Computed values

Hf2ZrTiSe8 (P-3m1) (+2.4% biaxial strain in the (0001) plane, other dimensions held) was studied in rev-vdW-DF2, where its energy difference ΔE with respect to the unstrained lattice equals 10.59 meV/atom and its average in-plane normal stress (+ tensile, − compressive) equals 2.921 GPa.
Within SevenNet-0 (machine-learned potential), monoclinic In$_{5}$AlP$_{6}$ (Pm, no. 6) (under biaxial strain of -0.5% in the (001) plane) is found to have an energy difference ΔE with respect to the unstrained lattice of 0.441 meV/atom and an average in-plane normal stress (+ tensile, − compressive) of -0.561 GPa.
Within PBEsol, InAlO3 (R32) (-4.5% biaxial strain in the (0001) plane) is found to have an energy difference ΔE with respect to the unstrained lattice of 61.33 meV/atom and an average in-plane normal stress (+ tensile, − compressive) of -21.18 GPa.
Within optB88-vdW, Cu2H2OS (Pm) (+1.6% biaxial strain in the (001) plane) (remark: doubtful: it relaxed to a cell whose proportions differ from the given one's by over 8%) is found to have an energy difference ΔE with respect to the unstrained lattice of 0.901 meV/atom and an average in-plane normal stress (+ tensile, − compressive) of 0.845 GPa.
Within SevenNet-0 (machine-learned potential), tetragonal Sr$_{2}$HfSnO$_{6}$ (P4/m, no. 83) (uniaxially strained by +1.6% along [100]) is found to have an energy difference ΔE with respect to the unstrained lattice of 2.026 meV/atom and a uniaxial stress σ (positive in tension) of 2.942 GPa.
An atomically thin sheet of ZrSnS$_{2}$Se$_{2}$ (uniaxial ε = -1% along the shortest lattice translation) was studied in optB88-vdW (remark: doubtful: this method may have relaxed the cell to another structure than the given one), where its energy difference ΔE with respect to the unstrained lattice equals 0.946 meV/atom.
Within MACE-MPA-0 (machine-learned potential), 2H-barium manganite (P6$_{3}$/mmc, no. 194) (under biaxial strain of -1.5% in the (0001) plane) is found to have an energy difference ΔE with respect to the unstrained lattice of 4.466 meV/atom and an average in-plane normal stress (+ tensile, − compressive) of -3.433 GPa.
tetragonal Nb$_{3}$MoCo$_{12}$ (P4/mmm, no. 123) (under biaxial strain of +1% in the (001) plane) was studied in SevenNet-0 (machine-learned potential), where its energy difference ΔE with respect to the unstrained lattice equals 1.318 meV/atom and its average in-plane normal stress (+ tensile, − compressive) equals 1.698 GPa.
monoclinic Li$_{2}$Zn$_{2}$GaSb (Pm, no. 6) (under biaxial strain of -1.2% in the (001) plane) was studied in SevenNet-l3i5 (machine-learned potential), where its energy difference ΔE with respect to the unstrained lattice equals 1.354 meV/atom and its average in-plane normal stress (+ tensile, − compressive) equals -0.971 GPa.
bismuth-I ((0001) biaxial strain, ε$_{∥}$ = -1.5%, ε$_{⊥}$ = 0) was studied in PET-OMat-S (machine-learned potential), where its energy difference ΔE with respect to the unstrained lattice equals 3.913 meV/atom and its average in-plane normal stress (+ tensile, − compressive) equals -1.162 GPa.
CuAu-ordered InGaSb$_{2}$ (P$\bar{4}$m2, no. 115) ([110] axis strained by +2%, remaining dimensions unchanged) was studied in PET-OMat-S (machine-learned potential), where its energy difference ΔE with respect to the unstrained lattice equals 2.375 meV/atom and its uniaxial stress σ (positive in tension) equals 1.121 GPa.
hübnerite (manganese(II) tungstate) (under biaxial strain of +3% in the (100) plane) was studied in SevenNet-0 (machine-learned potential), where its energy difference ΔE with respect to the unstrained lattice equals 11.50 meV/atom and its average in-plane normal stress (+ tensile, − compressive) equals 4.962 GPa.